Computed values

Crystal	Space group	System	Functional	e²Qq/h (¹⁴N) [MHz]	Voronoi spin population of the atom [electrons]
wurtzite aluminum nitride	P6_3mc, no. 186	complex formed by a Zr substitutional on Al and a Mg substitutional on Al, charge +1, spin 1/2, about Cs symmetry, nucleus: N with 4 Al at 1.89 Å, 2.89 Å from the atom with the most spin, mean of 2 alike	r2SCAN on HSE06 geometries	0.41	0.066